Simulation summary

According to HSE06, Y₂CSe in R-3m, no. 166 has a calculated minimum vertical gap between the valence and conduction bands of 0.84 eV, a calculated Eg^SOC of 0.28 eV, a ρ of 5.57 g/cm³ and a decomposition energy ΔEd (compound minus competing phases) of -49 meV per atom.
At the r²SCAN level, Hg₃SeS₂ in Cc, no. 9 shows a K0 of 55 GPa.
At the HSE06 level, Sr₂Pb in Pnma, no. 62 shows a calculated minimum vertical gap between the valence and conduction bands of 0.28 eV.
At the r²SCAN level, Hf₇Nb(P₂O₇)₈ in P1, no. 1 (remark: the magnetic order is undecided) shows a largest atom-resolved magnetic moment of 0.49 μ_B, a μ0M of 0.01 T and an energy gain of the FM state over the most stable alternative spin configuration of 0.0 meV per magnetic atom.